Q: What does r2SCAN give for BaZn(BO3)F (space group P-6)?
A: The bulk modulus is 92 GPa.

Task: estimate the r2SCAN result for skutterudite-type NiP<sub>3</sub>.
Answer: bulk modulus 127 GPa

Q: What does r²SCAN+rVV10 give for Ca3Ga2P4 (space group C2/c)?
A: The bulk modulus is 62 GPa.

Q: What does r2SCAN give for Cu<sub>4</sub>Au<sub>3</sub>Al (space group No. 123)?
A: The bulk modulus is 155 GPa.